Simulation summary

DFT (r2SCAN) gives tetragonal Sc₂AuSi₂ (space group P4/mbm) a σ_abs/V for a small spherical nanoparticle in water at λ = 400–700 nm of 14 μm²/μm³ and a σ_abs/V for a small spherical nanoparticle in water at λ = 700–1350 nm of 5.3 μm²/μm³. DFT (r2SCAN) gives orthorhombic SrFeOSe (space group Pnma) a formation energy per atom of -1.83 eV per atom.